- tetragonal RuPt$_2$Ni$_2$Ga$_5$ (#99), 2 GPa: HSE06 theoretical band gap 0.00 eV
- LiMgPdSn-type CrFeCoGe, -1.6% (001) biaxial strain: LDA orbital moment of the most magnetic element -0.008 μB, energy relative to the unstrained cell 1.917 meV/atom, mean in-plane stress, positive in tension -1.716 GPa
- rhombohedral Mg$_4$Pd$_3$Cd (#166): optB88-vdW density of states within about 0.2 eV of the Fermi level 0.349 states/eV per atom
- monoclinic Lu$_2$Ge$_2$Te$_7$ (#12): PBEsol energy of formation -0.37 eV/atom
- orthorhombic Au$_2$CdGeTe$_4$ (#38): r2SCAN theoretical band gap 0.00 eV
- rhombohedral YWN$_3$ (#161): PET-OMat-S (machine-learned potential) energy of formation -1.05 eV/atom
- cubic InFeIr$_2$ (#221): r2SCAN-L density of states within about 0.4 eV of the Fermi level 0.584 states/eV per atom, spin polarisation near the Fermi level -41.01 %, largest spin moment on one atom 3.149 μB
- hexagonal RbZrBr$_3$ (#194): r2SCAN volume 31.8 Å³/atom
- triclinic KHCO$_3$ (#2): HSE06 theoretical band gap 7.06 eV
- rhombohedral Co$_2$Sb$_3$ (#167), in the Mo$_2$Sb$_3$ lattice: PBEsol density of states within about 0.2 eV of the Fermi level 0.899 states/eV per atom
- orthorhombic CaIrIn$_2$ (#63), in the SrIrIn$_2$ lattice: optB88-vdW density of states within about 0.2 eV of the Fermi level 0.562 states/eV per atom
- La2NiVO6 (R-3): PBEsol (remark: not the ground state) density of states within about 0.2 eV of the Fermi level 0.563 states/eV per atom, spin polarisation near the Fermi level 46.84 %, largest spin moment on one atom 1.401 μB